First-principles data

We ran HSE06 on TlUCl5 (C2/c) and found that its magnitude of the largest U magnetic moment within atomic spheres is 1.86 μB.